When Ge–O bond cleavage in Ge(OH)3-OGe(OH)3 (a cluster model of GeO2) by HF2⁻ in aqueous solution (1 explicit waters beyond the reactants, c(etchant) = 1 mol/L, associative) is calculated with ωB97M-V/SMD//B3LYP-D4 (remark: this method missed its lab check; with so few waters the separated reactants lie too high, so the etchant seems too reactive), the electronic energy of the product complex relative to the separated reactants is -105.1 kJ/mol.
We ran ωB97M-V/SMD//B3LYP-D4 on Ge–N bond cleavage in GeF3-NHGe(OH)3 (a cluster model of an oxidized germanium nitride surface) by HF2⁻ in aqueous solution (3 additional explicit water molecules, 1 M etchant, associative mechanism) (remark: this method missed its lab check) and found that its electronic energy of the product complex relative to the separated reactants is -204.7 kJ/mol.